Calculated properties

Q: What does r²SCAN with half a core hole give for an O atom (neighbours Ga at 1.88 Å (which has 5 O), Ga at 1.89 Å (4 O), In at 2.17 Å (5 O)) in amorphous indium-gallium oxide (1:1 In:Ga) (undefected host, quenched structure no. 1, broadening width 1 eV, energies corrected to reproduce the experimental peak in ZnO) (remark: such values missed their lab check; a learned potential made the glass)?
A: The 5th peak energy in O K-XANES (of 5 peaks) is 545.9 eV.